At the transition-state theory on r2SCAN+rVV10 level, the reaction HfCp2Me2 → Hf(C5H5)2Me* + Me* (HfCp2Me2 = bis(cyclopentadienyl)dimethylhafnium) at a full inhibitor layer of butylphosphonic acid (bound by BuPO3H2 → PC4H10O3* + ½ H2; 5.4 per nm²), less one molecule per cell, on clean (110) surface of tungsten (1.48 nm² cell, gas at 10 Pa) (remark: not checked against measurements; from a constrained structure, not a true saddle; its electronic state is in doubt; the inhibitors move aside, over an unknown barrier; the reference layer relaxed to a lower form; with estimated vibrations) shows a log10 of the prefactor of the reaction from the adsorbed state in s⁻¹ (250 °C) of 10.0 and a log10 of the rate constant of the reaction from the adsorbed state in s⁻¹ (250 °C) of -45.7.
According to transition-state theory on r2SCAN+rVV10, the reaction [C6H5N]H* + Ru(EtCp)2 → [C6H5N]Ru(EtCp)* + EtCpH (Ru(EtCp)2 = bis(ethylcyclopentadienyl)ruthenium) at a full inhibitor layer of aniline (bound by aniline + OH* → C6H6N* + H2O; 4.2 per nm²), less one molecule per cell, on amorphous HfO2 surface bearing 6.7 OH groups per nm² (1.19 nm² cell, gas at 10 Pa) (remark: not checked against measurements; one patch of a glass that a learned potential made; with estimated vibrations) has a log10 of the prefactor of the reaction from the adsorbed state in s⁻¹ (250 °C) of 12.5 and a log10 of the rate constant of the reaction from the adsorbed state in s⁻¹ (250 °C) of -14.1.
According to transition-state theory on r2SCAN+rVV10, the reaction [C4H9S]* + Ru(tmm)(CO)3 → [C4H9S]Ru(tmm)(CO)2* + CO (Ru(tmm)(CO)3 = tricarbonyl(trimethylenemethane)ruthenium) at a full inhibitor layer of butanethiol (bound by BuSH → C4H9S* + ½ H2; 5.7 per nm²) on clean (0001) surface of ruthenium (1.57 nm² cell, gas at 10 Pa) (remark: not checked against measurements; from a constrained structure, not a true saddle; with estimated vibrations) has a log10 of the prefactor of the reaction from the adsorbed state in s⁻¹ (250 °C) of 12.5 and a log10 of the rate constant of the reaction from the adsorbed state in s⁻¹ (250 °C) of -48.8.
At the transition-state theory on r2SCAN+rVV10 level, the reaction O-[C3H9Si]* + Ru(acac)3 → O-Ru(acac)2* + [C3H9Si]acac (Ru(acac)3 = tris(acetylacetonato)ruthenium) at a full inhibitor layer of (dimethylamino)trimethylsilane (bound by SiMe3(NMe2) + H* → SiC3H9* + C2H7N; 2.8 per nm²), less one molecule per cell, on amorphous SiO2 with 4.1 OH per nm² (1.45 nm² cell, gas at 10 Pa) (remark: not checked against measurements; a higher saddle may lie on the way; crowded by its periodic images; one patch of a glass that a learned potential made; the slab has a lower form; with estimated vibrations) shows a log10 of the prefactor of the reaction from the adsorbed state in s⁻¹ (250 °C) of 10.5 and a log10 of the rate constant of the reaction from the adsorbed state in s⁻¹ (250 °C) of -22.7.
At the transition-state theory on r2SCAN+rVV10 level, the reaction O-H* + AlMe2(OiPr) → O-AlMe(OiPr)* + CH4 (AlMe2(OiPr) = isopropoxodimethylaluminium) on amorphous Al2O3 with 7.2 OH per nm² (1.11 nm² cell, gas at 10 Pa) (remark: this method missed its lab check on sticking probabilities; includes a surface proton's move; one patch of a glass that a learned potential made; the slab has a lower form; with estimated vibrations) shows a log10 of the prefactor of the reaction from the adsorbed state in s⁻¹ (250 °C) of 13.7 and a log10 of the rate constant of the reaction from the adsorbed state in s⁻¹ (250 °C) of 6.3.
According to transition-state theory on r2SCAN+rVV10, the reaction N-H* + HfCl4 → N-HfCl3* + HCl on β-Si3N4(0001) surface with OH and NH densities of 6.0 and 6.0 nm⁻², respectively (1.50 nm² cell, gas at 10 Pa) (remark: this method missed its lab check on sticking probabilities; a higher saddle may lie on the way; a lower path may exist; includes a surface proton's move; other bonds change too; the slab has a lower form; with estimated vibrations) has a log10 of the prefactor of the reaction from the adsorbed state in s⁻¹ (250 °C) of 12.3 and a log10 of the rate constant of the reaction from the adsorbed state in s⁻¹ (250 °C) of -11.9.
At the transition-state theory on r2SCAN+rVV10 level, the reaction [C6H17N2Si]* + Mo(NMe2)4 → NMe2* + [C6H17N2Si]Mo(NMe2)3* (Mo(NMe2)4 = tetrakis(dimethylamido)molybdenum) at a full inhibitor layer of bis(dimethylamino)dimethylsilane (bound by SiMe2(NMe2)2 → SiC6H17N2* + ½ H2; 2.0 per nm²) on clean (110) surface of molybdenum (1.54 nm² cell, gas at 10 Pa) (remark: not checked against measurements; a structure isn't fully relaxed; from a constrained structure, not a true saddle; with estimated vibrations) shows a log10 of the prefactor of the reaction from the adsorbed state in s⁻¹ (250 °C) of 9.4 and a log10 of the rate constant of the reaction from the adsorbed state in s⁻¹ (250 °C) of -24.7.
According to transition-state theory on r2SCAN+rVV10, the reaction Ru(chd)(CO)3 → C9H7O3Ru* + H* (by C-H scission, on the surface's metal atoms; Ru(chd)(CO)3 = tricarbonyl(1,3-cyclohexadiene)ruthenium) at a full inhibitor layer of butylphosphonic acid (bound by BuPO3H2 → PC4H10O3* + ½ H2; 5.6 per nm²) on bare (100) face of TiN (1.78 nm² cell, gas at 10 Pa) (remark: not checked against measurements; a surface atom is drawn up, over an unknown barrier; from a constrained structure, not a true saddle; its electronic state is in doubt; with estimated vibrations) has a log10 of the prefactor of the reaction from the adsorbed state in s⁻¹ (250 °C) of 12.3 and a log10 of the rate constant of the reaction from the adsorbed state in s⁻¹ (250 °C) of -79.6.
At the transition-state theory on r2SCAN+rVV10 level, the reaction [C2H2N3]* + HfCp(NMe2)3 → NMe2* + [C2H2N3]Hf(C5H5)(NMe2)2* (HfCp(NMe2)3 = (cyclopentadienyl)tris(dimethylamido)hafnium) at a full inhibitor layer of 1,2,4-triazole (bound by triazole → C2H2N3* + ½ H2; 5.4 per nm²) on clean (111) surface of copper (1.48 nm² cell, gas at 10 Pa) (remark: not checked against measurements; a structure isn't fully relaxed; from a constrained structure, not a true saddle; with estimated vibrations) shows a log10 of the prefactor of the reaction from the adsorbed state in s⁻¹ (250 °C) of 13.1 and a log10 of the rate constant of the reaction from the adsorbed state in s⁻¹ (250 °C) of -18.0.